DFT results

monoclinic ordered Sc2Hf0.5Ti0.5Ir3 (#12), under biaxial strain of -1% in the (100) plane by DFT (r2SCAN) -> DOS near EF (about ±0.4 eV) 0.466 states/eV per atom, strain energy per atom 3.604 meV per atom, half-trace of the in-plane stress tensor (compression negative) -3.413 GPa
Cd3Zn2Te5 (Imm2) by DFT (r2SCAN) -> formation energy -0.56 eV atom⁻¹